Relaxed structures from a DFT study of Fe on In's site at the In core of the 30° Shockley partial in InP (F-43m)

They can include metastable forms and reference structures, such as a clean host or a free molecule. Learned potentials proposed many of the starting structures, and made any amorphous part.

The defect in the dipole's cell (FeIn287P288, charge +3, net moment 4 μB), relaxed in r2SCAN:
576
Lattice="22.3452 -20.4671 0.9988 21.172 20.4671 -0.9253 0 0 16.707" pbc="T T T"
P 13.006 9.781 -0.395
In 15.429 10.632 -0.281
In 29.911 10.639 -0.339
P 15.455 13.205 -0.276
P 17.895 6.389 -0.218
P 25.144 6.375 -0.175
In 20.311 7.228 -0.179
In 27.539 7.238 -0.234
P 20.283 9.784 -0.207
P 27.513 9.785 -0.249
In 22.695 10.63 -0.199
P 22.697 13.185 -0.173
In 17.884 14.044 -0.192
In 25.103 14.036 -0.203
P 22.812 2.966 -0.082
In 17.969 3.836 -0.14
In 25.206 3.824 -0.101
P 17.947 16.61 -0.117
P 25.126 16.59 -0.128
In 20.379 17.471 -0.084
In 15.864 0.441 0.046
P 13.525 -0.48 0.144
P 27.799 -0.454 0.082
P 20.557 -0.429 0.061
In 22.961 0.416 0.059
P 18.303 -3.826 0.211
P 25.581 -3.844 0.225
In 20.709 -2.981 0.184
In 13.551 -3.033 0.293
In 27.996 -3.008 0.274
P 30.523 -7.246 0.41
P 32.966 -3.772 0.407
In 11.178 -6.562 0.478
In 32.94 -6.368 0.505
P 11.228 -4.049 0.49
P 8.741 -7.29 0.617
In 6.346 -3.01 0.73
In 35.413 -3.018 0.789
P 6.385 -0.448 0.863
In 4.051 0.465 0.976
P 35.703 -0.448 1.108
P 42.892 -0.432 1.06
In 40.493 0.434 1.096
P 4.404 2.997 1.232
In 6.859 3.824 1.3
In 35.98 3.937 1.444
P 6.919 6.381 1.421
In 33.529 0.67 1.518
P 35.98 6.466 1.529
P 9.971 -0.638 1.629
In 9.358 7.189 1.623
P 11.893 2.917 1.721
P 33.562 3.152 1.693
In 31.145 7.289 1.72
P 31.138 9.827 1.736
In 11.792 10.645 1.676
P 14.245 6.378 1.773
P 16.65 9.79 1.818
In 26.307 10.633 1.847
In 14.304 3.82 1.854
In 28.792 3.859 1.912
P 21.526 6.378 1.918
P 28.761 6.404 1.853
In 16.667 7.228 1.857
In 23.932 7.228 1.912
P 23.903 9.781 1.888
In 19.071 10.632 1.877
P 19.087 13.194 1.898
P 26.304 13.185 1.872
In 21.504 14.044 1.921
P 19.188 2.977 1.971
P 26.422 2.967 1.996
In 21.596 3.824 1.995
P 21.558 16.604 1.999
In 23.974 17.468 1.983
In 12.243 0.406 2.146
In 21.938 -16.617 2.222
P 16.959 -0.425 2.196
P 24.194 -0.443 2.157
P 31.392 -0.436 2.162
In 19.36 0.428 2.155
In 26.582 0.42 2.152
P 19.518 -17.481 2.255
P 22.004 -14.061 2.32
In 24.424 -13.212 2.334
In 22 -6.389 2.346
P 21.936 -3.835 2.278
In 17.108 -2.977 2.304
In 24.346 -2.997 2.296
In 17.221 -13.168 2.373
P 24.445 -10.652 2.372
P 17.207 -10.624 2.414
In 19.619 -9.782 2.369
In 26.867 -9.814 2.424
P 19.588 -7.23 2.358
P 26.861 -7.249 2.399
In 14.756 -6.396 2.443
P 14.713 -3.843 2.408
P 29.25 -3.84 2.392
In 31.673 -3.001 2.449
In 29.282 -6.413 2.48
In 9.961 -3.102 2.472
P 31.724 -10.699 2.572
In 12.376 -9.804 2.558
P 12.359 -7.261 2.603
P 34.159 -7.238 2.617
In 7.534 -6.438 2.712
In 36.593 -6.423 2.811
P 7.558 -3.889 2.769
In 7.816 0.425 2.796
P 36.646 -3.847 2.881
In 39.093 -3.013 2.978
P 2.947 -0.439 3.078
In 0.559 0.436 3.116
P 39.289 -0.448 3.184
In 36.941 0.486 3.216
P 8.133 2.923 3.374
P 37.104 3.021 3.522
In 34.785 7.286 3.641
In 10.592 3.715 3.748
P 10.583 6.3 3.734
In 32.327 3.952 3.804
P 32.369 6.474 3.799
In 13 7.199 3.844
P 13.005 9.776 3.783
In 29.926 10.66 3.834
In 27.546 7.249 3.944
P 27.525 9.797 3.928
In 15.429 10.624 3.9
P 15.454 13.195 3.91
P 15.53 2.969 3.98
P 29.998 3.002 4.014
In 17.954 3.819 4.042
P 17.887 6.377 3.96
P 25.152 6.382 4.002
In 20.305 7.225 3.999
P 20.283 9.784 3.969
In 22.697 10.635 3.978
P 22.71 13.195 4.002
In 17.881 14.034 3.989
In 25.121 14.053 3.972
P 25.183 16.614 4.046
P 22.821 2.97 4.093
In 25.213 3.831 4.077
P 17.939 16.599 4.067
In 20.366 17.459 4.097
P 20.599 -0.435 4.233
In 15.669 0.425 4.246
In 22.989 0.421 4.235
In 30.147 0.47 4.226
P 23.123 -17.477 4.308
In 25.55 -16.617 4.324
P 27.797 -0.457 4.263
In 18.352 -16.597 4.356
P 25.624 -14.061 4.426
In 20.811 -13.195 4.414
P 23.213 -7.239 4.442
In 18.383 -6.388 4.449
P 18.325 -3.836 4.386
P 25.576 -3.846 4.402
In 20.725 -2.987 4.361
P 13.228 -0.435 4.37
P 18.395 -14.045 4.452
In 28.051 -13.222 4.501
P 28.085 -10.658 4.523
P 20.817 -10.639 4.456
In 16.007 -9.788 4.515
In 23.234 -9.797 4.456
P 15.979 -7.241 4.514
In 25.631 -6.407 4.476
In 13.479 -2.984 4.474
In 27.991 -3.013 4.454
P 13.604 -10.649 4.61
In 30.513 -9.825 4.641
P 30.523 -7.245 4.587
P 32.968 -3.775 4.589
In 11.115 -6.352 4.665
In 32.943 -6.375 4.683
P 11.059 -3.765 4.683
P 8.736 -7.259 4.793
In 6.431 -3.003 4.899
In 35.419 -3.02 4.969
P 6.719 -0.443 4.988
In 4.272 0.424 5.119
P 35.699 -0.443 5.287
P 42.859 -0.446 5.251
In 40.485 0.44 5.296
P 4.438 2.977 5.397
In 6.881 3.807 5.457
In 35.989 3.947 5.642
P 6.929 6.37 5.585
P 35.982 6.473 5.723
In 33.549 0.675 5.825
In 9.362 7.189 5.793
P 11.843 2.883 5.928
P 33.57 3.157 5.893
In 31.145 7.291 5.902
P 31.138 9.828 5.91
In 11.793 10.646 5.853
In 14.275 3.79 6.042
P 14.231 6.355 5.955
P 28.761 6.403 6.03
In 16.656 7.214 6.035
P 16.646 9.779 5.998
In 26.305 10.628 6.022
P 19.195 2.976 6.144
In 28.789 3.86 6.104
P 21.527 6.377 6.093
In 23.933 7.226 6.088
P 23.901 9.779 6.063
In 19.068 10.626 6.054
P 19.088 13.188 6.076
P 26.297 13.178 6.053
In 21.506 14.043 6.095
In 23.979 17.476 6.143
P 26.421 2.965 6.175
In 21.601 3.824 6.17
P 21.564 16.603 6.17
P 16.98 -0.434 6.294
P 24.191 -0.444 6.345
In 19.374 0.427 6.293
In 26.579 0.418 6.339
P 19.514 -17.476 6.435
In 21.934 -16.61 6.402
P 31.395 -0.44 6.355
P 22 -14.056 6.497
In 24.419 -13.202 6.512
P 24.444 -10.645 6.548
P 19.587 -7.229 6.543
In 21.999 -6.39 6.528
P 14.714 -3.853 6.534
P 21.936 -3.835 6.463
In 17.107 -2.984 6.461
In 24.345 -2.997 6.477
In 17.226 -13.166 6.556
P 17.208 -10.621 6.601
In 19.62 -9.781 6.55
In 26.867 -9.811 6.604
P 26.86 -7.247 6.577
In 14.762 -6.404 6.6
P 29.248 -3.841 6.57
In 31.673 -3.012 6.636
In 12.107 0.4 6.566
P 31.725 -10.7 6.747
In 12.378 -9.812 6.691
P 12.362 -7.27 6.691
In 29.282 -6.415 6.658
P 34.159 -7.238 6.797
In 7.528 -6.454 6.902
In 9.927 -3.101 6.912
In 36.592 -6.421 6.993
P 7.528 -3.908 6.99
P 36.643 -3.844 7.065
In 39.092 -3.015 7.161
P 2.979 -0.428 7.174
In 0.584 0.437 7.249
In 7.676 0.441 7.221
P 39.284 -0.451 7.376
In 36.937 0.484 7.42
P 8.089 2.959 7.574
P 9.93 -0.629 7.737
P 37.109 3.017 7.71
In 34.777 7.318 7.828
In 10.56 3.735 7.944
P 10.574 6.314 7.913
In 32.332 3.957 8.01
P 32.369 6.482 7.982
In 12.996 7.203 8.021
P 13.005 9.78 7.96
In 29.913 10.634 8.014
P 17.895 6.388 8.135
In 27.54 7.237 8.125
P 20.282 9.784 8.146
P 27.514 9.783 8.105
In 15.43 10.628 8.077
P 15.456 13.2 8.09
In 25.103 14.036 8.149
P 15.559 2.974 8.153
P 30.003 3.002 8.196
In 17.97 3.836 8.213
P 25.146 6.374 8.179
In 20.311 7.228 8.174
In 22.695 10.629 8.154
P 22.697 13.185 8.18
In 17.886 14.038 8.166
P 17.951 16.603 8.245
P 25.126 16.59 8.225
P 22.815 2.966 8.273
In 25.209 3.822 8.259
In 20.382 17.468 8.273
P 27.802 -0.456 8.443
P 20.563 -0.428 8.417
In 15.864 0.441 8.399
In 22.969 0.415 8.42
In 30.151 0.47 8.426
P 23.131 -17.477 8.477
In 18.356 -16.598 8.542
In 25.561 -16.619 8.485
In 20.711 -2.98 8.538
P 13.525 -0.48 8.497
P 25.628 -14.062 8.593
P 18.398 -14.047 8.632
In 20.813 -13.195 8.595
P 20.821 -10.641 8.633
In 23.236 -9.797 8.637
P 23.217 -7.24 8.62
In 18.371 -6.38 8.628
P 18.304 -3.825 8.565
P 25.579 -3.845 8.58
In 13.551 -3.034 8.646
In 27.994 -3.013 8.636
In 28.059 -13.234 8.669
P 28.087 -10.666 8.698
In 15.995 -9.775 8.694
P 15.961 -7.226 8.695
In 25.633 -6.405 8.654
P 13.58 -10.608 8.79
In 30.513 -9.828 8.818
P 30.522 -7.248 8.766
In 11.177 -6.563 8.831
P 11.228 -4.05 8.843
P 32.967 -3.777 8.772
In 32.941 -6.376 8.863
P 8.742 -7.293 8.969
In 6.345 -3.01 9.083
In 35.417 -3.012 9.154
P 6.385 -0.448 9.216
In 4.051 0.465 9.329
P 42.91 -0.436 9.421
P 35.684 -0.439 9.479
In 40.519 0.435 9.473
P 4.404 2.998 9.585
In 6.859 3.825 9.653
In 35.988 3.939 9.83
P 6.919 6.381 9.775
P 35.983 6.468 9.892
P 9.971 -0.638 9.981
In 9.358 7.189 9.978
In 11.792 10.647 10.032
P 11.893 2.917 10.074
P 33.571 3.16 10.092
P 14.245 6.378 10.127
In 31.146 7.29 10.09
P 31.138 9.828 10.092
In 33.558 0.672 10.154
In 14.303 3.82 10.207
P 28.763 6.401 10.209
In 16.667 7.226 10.212
P 16.651 9.788 10.174
P 23.903 9.781 10.241
In 19.072 10.63 10.232
In 26.307 10.633 10.2
P 26.304 13.185 10.225
P 19.188 2.976 10.324
In 21.596 3.824 10.349
In 28.798 3.855 10.294
P 21.525 6.378 10.271
In 23.932 7.227 10.266
P 19.089 13.191 10.255
In 21.506 14.042 10.276
In 23.975 17.467 10.338
P 26.427 2.965 10.353
P 21.561 16.602 10.356
P 16.96 -0.424 10.549
P 24.21 -0.44 10.516
P 31.378 -0.445 10.544
In 12.243 0.406 10.499
In 19.361 0.428 10.508
In 26.605 0.418 10.53
P 19.522 -17.479 10.616
In 21.942 -16.615 10.578
P 21.938 -3.833 10.632
P 22.005 -14.059 10.675
In 17.224 -13.166 10.732
In 24.426 -13.211 10.688
P 24.446 -10.651 10.726
In 19.621 -9.78 10.723
P 19.59 -7.229 10.712
In 22.001 -6.387 10.701
In 17.108 -2.976 10.658
In 24.348 -2.994 10.653
P 17.209 -10.622 10.769
In 26.867 -9.814 10.778
P 26.859 -7.249 10.754
In 14.756 -6.396 10.797
In 29.28 -6.413 10.836
P 14.713 -3.843 10.761
P 29.246 -3.841 10.75
In 9.961 -3.102 10.825
In 31.671 -3.01 10.82
P 31.724 -10.699 10.927
In 12.376 -9.803 10.914
P 12.359 -7.261 10.957
P 34.158 -7.236 10.977
In 7.534 -6.438 11.064
P 7.558 -3.889 11.122
In 7.816 0.425 11.15
In 36.588 -6.413 11.171
P 36.639 -3.837 11.249
In 39.09 -3.013 11.335
P 2.954 -0.44 11.434
P 39.293 -0.451 11.541
In 0.568 0.436 11.478
In 36.938 0.465 11.618
P 8.133 2.923 11.727
P 37.111 3.011 11.895
In 34.779 7.289 12.003
In 10.592 3.715 12.102
P 10.583 6.3 12.088
P 13.005 9.776 12.137
In 32.354 3.945 12.228
P 32.368 6.472 12.163
In 13 7.199 12.197
In 29.924 10.664 12.188
P 15.53 2.969 12.333
P 17.888 6.376 12.314
In 27.546 7.249 12.299
P 20.284 9.783 12.323
P 27.525 9.798 12.28
In 15.428 10.627 12.253
In 22.697 10.635 12.331
P 15.454 13.197 12.263
In 17.881 14.037 12.343
In 25.122 14.053 12.326
P 22.821 2.97 12.446
P 30.015 2.995 12.376
In 17.954 3.818 12.395
In 25.213 3.83 12.432
P 25.151 6.382 12.354
In 20.305 7.224 12.352
P 22.712 13.195 12.356
P 17.938 16.6 12.423
P 25.185 16.614 12.401
In 20.365 17.459 12.451
P 20.599 -0.435 12.586
P 27.847 -0.438 12.634
In 15.668 0.425 12.599
In 22.99 0.421 12.588
P 23.126 -17.476 12.663
In 18.35 -16.597 12.719
In 25.552 -16.616 12.679
P 18.325 -3.836 12.74
In 20.726 -2.986 12.715
P 13.227 -0.434 12.724
In 30.231 0.463 12.671
P 25.626 -14.06 12.781
P 18.398 -14.046 12.808
In 20.812 -13.193 12.77
P 20.819 -10.638 12.81
In 23.235 -9.794 12.811
P 23.216 -7.236 12.796
In 18.383 -6.387 12.803
In 25.635 -6.401 12.831
P 25.583 -3.839 12.757
In 13.478 -2.983 12.828
In 27.997 -2.996 12.816
In 28.052 -13.22 12.855
P 28.086 -10.656 12.877
In 16.008 -9.787 12.87
P 15.979 -7.241 12.868
P 30.524 -7.242 12.941
P 13.604 -10.646 12.965
In 30.513 -9.821 12.996
In 11.114 -6.35 13.018
In 32.94 -6.359 13.041
P 11.059 -3.763 13.036
P 32.968 -3.766 12.952
P 8.735 -7.255 13.146
In 6.432 -3.003 13.252
In 35.407 -2.939 13.318
P 6.722 -0.443 13.343
In 4.276 0.424 13.475
P 35.52 -0.359 13.593
P 42.859 -0.446 13.606
In 40.482 0.436 13.656
P 4.439 2.977 13.752
In 6.882 3.808 13.811
P 6.93 6.371 13.938
In 35.942 3.928 14.001
P 35.976 6.461 14.076
In 9.363 7.191 14.146
Fe 33.545 0.712 14.171
P 33.573 3.017 14.249
In 11.794 10.65 14.206
P 11.843 2.883 14.282
P 14.231 6.355 14.308
In 31.142 7.302 14.253
P 16.647 9.779 14.35
P 31.135 9.837 14.263
In 14.275 3.79 14.396
P 21.527 6.378 14.446
P 28.761 6.404 14.382
In 16.656 7.215 14.388
In 23.933 7.226 14.44
P 23.901 9.779 14.417
In 19.068 10.626 14.408
In 26.305 10.629 14.375
P 19.089 13.189 14.429
P 26.298 13.179 14.407
In 21.507 14.043 14.449
P 19.193 2.976 14.497
P 26.421 2.967 14.528
In 21.6 3.824 14.521
In 28.793 3.857 14.452
P 21.565 16.603 14.524
In 23.979 17.476 14.497
P 16.978 -0.434 14.647
In 19.372 0.428 14.644
P 24.191 -0.443 14.696
In 26.581 0.417 14.684
P 19.519 -17.479 14.792
In 21.935 -16.609 14.758
P 21.936 -3.835 14.817
In 17.107 -2.984 14.814
In 24.346 -2.996 14.83
P 31.568 -0.355 14.753
P 22.003 -14.054 14.852
In 17.217 -13.174 14.91
In 24.421 -13.199 14.866
P 24.447 -10.641 14.902
In 19.618 -9.783 14.904
P 19.587 -7.231 14.896
P 26.868 -7.239 14.93
In 21.999 -6.391 14.881
P 14.714 -3.852 14.887
P 29.267 -3.822 14.923
In 12.107 0.4 14.92
P 17.206 -10.627 14.954
In 12.376 -9.809 15.044
In 26.87 -9.804 14.957
P 12.362 -7.267 15.044
In 14.762 -6.403 14.953
In 29.29 -6.397 15.01
In 31.68 -2.931 14.983
P 31.727 -10.698 15.1
P 34.159 -7.235 15.148
In 7.528 -6.452 15.256
In 36.587 -6.402 15.335
P 7.528 -3.907 15.344
In 9.927 -3.1 15.266
P 36.636 -3.824 15.399
In 39.084 -2.997 15.509
P 2.978 -0.428 15.528
In 0.583 0.436 15.603
In 7.677 0.441 15.575
P 39.232 -0.433 15.711
In 36.846 0.469 15.688
P 8.089 2.959 15.928
P 9.931 -0.629 16.092
P 37.103 3 16.05
In 34.77 7.318 16.172
In 10.561 3.735 16.298
In 32.349 3.947 16.295
P 10.575 6.315 16.266
P 32.365 6.477 16.323
In 12.997 7.204 16.374
P 15.559 2.974 16.507
P 30.01 3.003 16.542
In 30.152 0.459 16.725
P 23.133 -17.478 16.831
In 25.562 -16.618 16.839
In 18.342 -16.605 16.889
P 25.629 -14.062 16.946
In 20.81 -13.197 16.947
P 18.396 -14.052 16.984
In 28.06 -13.233 17.022
P 20.82 -10.643 16.987
In 15.993 -9.776 17.046
In 23.236 -9.798 16.989
P 15.961 -7.226 17.048
P 23.218 -7.24 16.973
In 18.37 -6.38 16.981
In 25.634 -6.404 17.006
P 28.088 -10.665 17.051
P 13.578 -10.607 17.142
In 30.514 -9.826 17.17
